Simulation summary

rev-vdW-DF2//r2SCAN+rVV10 run on Cl/Si(001)-(2×1) with ε∥ = +1.5%, reaction SiCl2(g) + Cl* → SiCl3* (insertion in a surface bond) at a surface Si atom, 2.44 nm² supercell (remark: not checked against measurements) finished: adsorption energy before reaction (negative if bound) = -0.25 eV, reaction energy (from the separated reactants to the product) = -1.40 eV